Calculated properties

The (301) face of Cs3MgI5 [I4/mcm, No. 140] was studied in r2SCAN+rVV10, where its surface energy equals 0.20 J/m2.
Within r2SCAN, the (111) surface of BaCoGa6 [P4/mmm] is found to have a surface energy of 0.91 J/m2.
Within r2SCAN, the (121) face of HfZr2P [P4_2/n, No. 86] is found to have a surface energy of 1.98 J/m2.
Within r2SCAN, the (02-21) surface of Cu3MoAsSe3 [R3m] (remark: may be polar) is found to have a surface energy of 0.67 J/m2.
Within r2SCAN, the (112) face of Ti2RuCu2 [I4/mmm, No. 139] is found to have a surface energy of 2.14 J/m2.
Within r2SCAN, the (100) surface of NaAu3Hf2O6 [C2/m] is found to have a surface energy of 0.79 J/m2.
Within r2SCAN+rVV10, the (10-2) face of LiSr3AlAs2Se2 [P2/m, No. 10] is found to have a surface energy of 0.66 J/m2.
The (10-10) surface of Mn3Fe2Ge3 [P63/mcm] was studied in r2SCAN, where its surface energy equals 1.31 J/m2.
The (10-11) surface of NdAl3C3 [P63/mmc] was studied in r2SCAN, where its surface energy equals 1.71 J/m2.
The (010) surface of CaMgSnS4 [Pnma] was studied in r2SCAN+rVV10, where its surface energy equals 0.73 J/m2.
Within r2SCAN, the (110) face of Ti5TcO12 [P-42_1m, No. 113] is found to have a surface energy of 0.79 J/m2.
The (10-11) face of LaTiTaO6 [P312, No. 149] was studied in r2SCAN, where its surface energy equals 0.85 J/m2.
Within r2SCAN, the (11-20) surface of Cu7NiO4 [R-3m] is found to have a surface energy of 0.92 J/m2.
Within r2SCAN+rVV10, the (301) surface of Zn3AsTe2 [Imm2] is found to have a surface energy of 0.36 J/m2.
Within r2SCAN, the (10-11) face of IrPd3Sb4 [P-3m1, No. 164] is found to have a surface energy of 0.79 J/m2.
The (111) face of Li3GaN2 (lithium gallium nitride) [Ia-3, No. 206] was studied in r2SCAN, where its surface energy equals 0.95 J/m2.